Calculated properties

At the HSE06-D3(BJ)//r²SCAN+rVV10 level, the reaction O-H* + Ru(tmm)(CO)3 → O-Ru(CO)3(tmm·H)* (Ru(tmm)(CO)3 = tricarbonyl(trimethylenemethane)ruthenium) at a full inhibitor layer of aniline (bound by aniline → C6H6N* + H*; 1.4 per nm²), less one molecule per cell, on SiO2 (amorphous, dried, strained exposed Si, 1.4 free OH/nm²) (1.45 nm² surface unit cell) (remark: not checked against measurements; one patch of a glass that a learned potential made; the slab has a lower form) shows a transition-state energy referenced to the reactants at infinite separation of 0.42 eV, an activation energy Ea referenced to the adsorbed state of 1.15 eV, a shift of the transition-state energy by the inhibitor, inhibited less uninhibited surface, each at its best site of 0.22 eV and a ΔEr for forming the adsorbed products from the non-interacting reactants of -0.89 eV.